DFT results

1. low-density amorphous structure of InGaZnO4 at 4.75 grams per cubic centimetre, O atom (neighbours Zn at 1.99 Å (which has 4 O), Zn at 2.12 Å (4 O), In at 2.13 Å (3 O), In at 2.19 Å (5 O); 2.62 Å from the defect) at an O vacancy (charge +1; the missing O was bonded to 3 In and 1 Ga; nearest metals In at 2.3 Å, Ga at 2.3 Å, In at 2.4 Å, In at 2.5 Å and In at 3.6 Å): r2SCAN meta-GGA (remark: a learned potential made the glass; this form is never the stable one in HSE06) s-orbital spin population in the atom's PAW sphere 0.004 electrons, on-site p spin magnetisation within the PAW radius 0.050 electrons